compound; symmetry; method; result
NaGa2VO6; C2/c; r²SCAN; "abs(CQ) for Ga 20.5 MHz; maximum gallium nuclear quadrupole resonance (NQR) frequency 10.5 MHz; EFG Vzz (V) -3.13 ×10²¹ V/m²; EFG asymmetry parameter η at the V site 0.01; abs(CQ) for V 3.94 MHz; maximum vanadium nuclear quadrupole resonance (NQR) frequency 0.844 MHz"
Ru2GeSi; P4/mmm; r²SCAN; "abs(CQ) for Ge 1.91 MHz; maximum germanium nuclear quadrupole resonance (NQR) frequency 0.318 MHz; EFG Vzz (Si) 0.16 ×10²¹ V/m²; EFG asymmetry parameter η at the Si site 0.00"
CsGe2Cl5; I4/mcm; r2SCAN+rVV10; "abs(CQ) for Ge 71.6 MHz; maximum germanium nuclear quadrupole resonance (NQR) frequency 11.6 MHz"
Ba2LaSbO6; C2/m; r²SCAN; "abs(CQ) for La 13.6 MHz; maximum lanthanum nuclear quadrupole resonance (NQR) frequency 2.73 MHz; EFG Vzz (Sb) -0.28 ×10²¹ V/m²; EFG asymmetry parameter η at the Sb site 0.73; abs(CQ) for Sb 3.62 MHz; maximum antimony nuclear quadrupole resonance (NQR) frequency 1.00 MHz"
Ni8Ga2Sb; C2/m; r²SCAN; "abs(CQ) for Sb 83.5 MHz; maximum antimony nuclear quadrupole resonance (NQR) frequency 25.0 MHz"
Cs2MgSiS4; Fddd; r2SCAN+rVV10; "abs(CQ) for S 17.6 MHz; maximum sulfur nuclear quadrupole resonance (NQR) frequency 8.88 MHz"
Na2BiInTe4; P2/m; r2SCAN+rVV10; "abs(CQ) for In 11.7 MHz; maximum indium nuclear quadrupole resonance (NQR) frequency 1.91 MHz"
SrMg2SnGe; I4mm; r²SCAN; "abs(CQ) for Mg 1.14 MHz; maximum magnesium nuclear quadrupole resonance (NQR) frequency 0.317 MHz; EFG Vzz (Sn) 17.2 ×10²¹ V/m²; EFG asymmetry parameter η at the Sn site 0.00; EFG Vzz (Ge) 10.3 ×10²¹ V/m²; EFG asymmetry parameter η at the Ge site 0.00"
Cu2InGaS4; I-42m; r²SCAN; "abs(CQ) for In 64.6 MHz; maximum indium nuclear quadrupole resonance (NQR) frequency 10.8 MHz; EFG Vzz (Ga) -0.62 ×10²¹ V/m²; EFG asymmetry parameter η at the Ga site 0.00; abs(CQ) for Ga 2.56 MHz; maximum gallium nuclear quadrupole resonance (NQR) frequency 1.28 MHz"
Sc6GaSe3S2; C2/m; r²SCAN; "abs(CQ) for S 0.425 MHz; maximum sulfur nuclear quadrupole resonance (NQR) frequency 0.240 MHz"
BaPdPtZn; R3m; r²SCAN; "abs(CQ) for Pd 162 MHz; maximum palladium nuclear quadrupole resonance (NQR) frequency 48.7 MHz; EFG Vzz (Zn) 9.05 ×10²¹ V/m²; EFG asymmetry parameter η at the Zn site 0.00; abs(CQ) for Zn 26.7 MHz; maximum zinc nuclear quadrupole resonance (NQR) frequency 8.01 MHz"
MnFe2I6Br2; P-3; r2SCAN+U+rVV10; "abs(CQ) for Br 154 MHz; maximum bromine nuclear quadrupole resonance (NQR) frequency 77.1 MHz"